Computed values

Task: estimate the r2SCAN result for H interstitial near the amorphous HfO2/amorphous SiO2 interface (depth of 1.8 Å in amorphous HfO2 from interface 1, 1 O neighbor(s) in charge state +1, 2 Hf neighbor(s) in charge state -1) (remark: one site in one model; a metastable level in HSE06; the H stays a proton, with its electrons on the stack's own atoms; not converged with the cell's size; the same calculation in HSE06 missed its lab check).
Answer: trap energy E_T − E_V for the 0/-1 transition, with respect to the a-HfO2 valence band 2.12 eV

Q: What does TASK give for oxygen vacancy (V_O) close to the interface between amorphous HfO2 and amorphous Al2O3 (mixed Al/Hf coordination (1 Al, 2 Hf), 0.9 Å inside a-HfO2 from interface 1) (remark: one site in one model; the defect moves or rebonds away from this site; not converged with the cell's size; a lower structure may be missing; the same calculation in HSE06 missed its lab check)?
A: The trap energy E_T − E_V for the +2/0 transition, with respect to the a-HfO2 valence band is 3.74 eV.